Simulation summary

V₅CuO₁₂ (space group C2, #5)
functional: r2SCAN+U
free path beyond which half of the heat is carried at 300 K by the Boltzmann equation in r2SCAN+U: 2.4 nm
share of the heat-carrying phonons' scattering that is by four-phonon collisions at 300 K by the Boltzmann equation in r2SCAN+U: 28.6 %
rise in the lattice thermal conductivity in r2SCAN+U at 300 K with one isotope of each element: 0.08 %

LaBa₂O₃(103) surface (space group Immm, #71)
functional: r2SCAN
work function: 2.71 eV

Ni₂Ca₃Ge₃O₁₂ (space group C2/c, #15)
functional: r2SCAN+U
magnetic moment: 0.10 μB per atom

NaCl-type BiSc
functional: r2SCAN+rVV10
volume: 26.8 Å³ per atom

rocksalt RbI
functional: DD-RSH-CAM with spin-orbit coupling
computed excess of the least direct gap over the band gap by DD-RSH-CAM: 0.00 eV

IrCa₆Sr₂ (space group Fm3̄m, #225)
functional: Meep, on r2SCAN
contrast of the mask's dense lines: 95.9 %
mask's difference in best focus between two pitches: 16.2 nm

Ra3Mo2O9 (space group R-3c), temperature: 900, bands: hse06, carriers: electrons, doping: 19
functional: AMSET without the carriers' screening of phonons (r2SCAN's bands fitted to HSE06's, without spin-orbit coupling)
Seebeck coefficient with 10¹⁹ electrons per cm³ at 900 K by AMSET: -596 μV/K
peak power factor with electrons at 900 K by AMSET: 0.5 μW/(cm K²)
peak power factor with electrons at 900 K by AMSET along the best axis: 0.7 μW/(cm K²)
ratio of the best axis's peak power factor with electrons at 900 K by AMSET to the worst axis's at that doping: 1.6
peak figure of merit with electrons at 900 K for an assumed lattice: 0.05

CuSb3 (space group R-3m), (01-12) surface
functional: r2SCAN+rVV10
surface energy: 0.54 J/m²

MgSrBaP₂ (space group Cmc2₁, #36), temperature: 300, mass of: Mg, mass: 65.4
functional: Boltzmann equation in r2SCAN+rVV10, with Mg's mass set to 65.4
share of the lattice thermal conductivity that is tunnelling between modes at 300 K by the Boltzmann equation in r2SCAN, with one element's mass changed: 3.82 %
share of the heat-carrying phonons' scattering that is by four-phonon collisions at 300 K by the Boltzmann equation in r2SCAN, with one element's mass changed: 3.6 %
free path beyond which half of the heat is carried at 300 K by the Boltzmann equation in r2SCAN, with one element's mass changed: 45.1 nm
lattice thermal conductivity along a at 300 K by the Boltzmann equation in r2SCAN, with one element's mass changed: 3.71 W/(m K)
lattice thermal conductivity along b at 300 K by the Boltzmann equation in r2SCAN, with one element's mass changed: 2.28 W/(m K)
lattice thermal conductivity along c at 300 K by the Boltzmann equation in r2SCAN, with one element's mass changed: 2.73 W/(m K)

Sr2CuGa7 (space group P4mm), (111) surface
functional: r2SCAN
surface energy: 0.88 J/m²

PtTi₂ (space group I4/mmm, #139)
functional: r2SCAN
magnetic moment: 0.00 μB per atom

Ca₃Li₄P₄ (space group Immm, #71)
functional: strained cells' levels (r2SCAN, without spin-orbit coupling)
electrons' deformation potential: 3.1 eV

bronze-phase TiO₂(001) surface
functional: r2SCAN
surface energy: 0.62 J/m²
observed: TiO2 (rutile, P42/mnm): mean surface energy 2.2 J/m² (anhydrous surface)

Al₄Zr₃C₆ (space group R3̄m, #166)
functional: r2SCAN
density: 4.76 g/cm³
energy above competing phases: 33 meV/atom
cohesive energy: 6.52 eV/atom
states at Fermi level: 0.15 per eV per atom

Th₅SiS₄ (space group Immm, #71)
functional: r2SCAN
bulk modulus: 114 GPa

BeSnP2 (space group I-42d), bands: hse06, direction: fastest, kelvin: 300, field: 100, length: 50, height: 0.45
functional: ensemble Monte Carlo (on r2SCAN's valleys corrected by HSE06, with an input set by hand)
remark: with an input chosen by hand
maximum drift velocity of electrons: 1.343 10⁷ cm/s
field at which electrons reach 90% of their maximum velocity: 50 kV/cm
fall of the electrons' velocity between the field of its maximum and twice that field: 12 %
drift velocity of electrons at 100 kV/cm: 1.32 10⁷ cm/s
mean energy of electrons at 100 kV/cm: 0.263 eV
mean velocity of electrons over their first 50 nm at 100 kV/cm: 1.64 10⁷ cm/s

ordered Ga₀.₅Al₀.₅N (space group Pmc2₁, #26)
functional: HSE06
formation energy: -1.03 eV per atom

MgFeO4 (space group P2/c)
functional: HSE06
computed least direct gap: 1.73 eV

ZnTa₃ (space group Fm3̄m, #225)
functional: r2SCAN
density: 14.78 g/cm³
energy above competing phases: 219 meV/atom
cohesive energy: 6.19 eV/atom
states at Fermi level: 0.90 per eV per atom

SnIn₂ZnP₄ (space group I4̄2m, #121)
functional: phonons at Γ and the response to a field (r2SCAN+rVV10)
static permittivity, as AMSET was given it: 12.6
polar phonon's effective energy: 41 meV

half-Heusler IrZrSb, temperature: 300, mass of: Sb, mass: 74.9
functional: Boltzmann equation in r2SCAN, with Sb's mass set to 74.9
share of the lattice thermal conductivity that is tunnelling between modes at 300 K by the Boltzmann equation in r2SCAN, with one element's mass changed: 0.37 %
share of the heat-carrying phonons' scattering that is by four-phonon collisions at 300 K by the Boltzmann equation in r2SCAN, with one element's mass changed: 4.5 %
free path beyond which half of the heat is carried at 300 K by the Boltzmann equation in r2SCAN, with one element's mass changed: 45.9 nm
lattice thermal conductivity along a at 300 K by the Boltzmann equation in r2SCAN, with one element's mass changed: 21.33 W/(m K)
lattice thermal conductivity along b at 300 K by the Boltzmann equation in r2SCAN, with one element's mass changed: 21.33 W/(m K)
lattice thermal conductivity along c at 300 K by the Boltzmann equation in r2SCAN, with one element's mass changed: 21.33 W/(m K)

melilite-type V₂CoK₂O₇
functional: r2SCAN+U
remark: without scattering by spins
lattice thermal conductivity along a at 300 K by the Boltzmann equation in r2SCAN+U: 1.20 W/(m K)
lattice thermal conductivity along b at 300 K by the Boltzmann equation in r2SCAN+U: 1.20 W/(m K)
lattice thermal conductivity along c at 300 K by the Boltzmann equation in r2SCAN+U: 0.60 W/(m K)
lattice thermal conductivity in its best direction at 300 K by the Boltzmann equation in r2SCAN+U: 1.20 W/(m K)
mean lattice thermal conductivity with one isotope of each element at 300 K by the Boltzmann equation in r2SCAN+U: 1.00 W/(m K)

Tb₄C₂N (space group C2/m, #12)
functional: r2SCAN
remark: 4f moments left out; the magnetic order is undecided
magnetic moment: 0.14 μB per atom

Ti₂Ga₂Zn₂O₉ (space group C2/m, #12), treated as non-magnetic
functional: r2SCAN+U
density: 5.20 g/cm³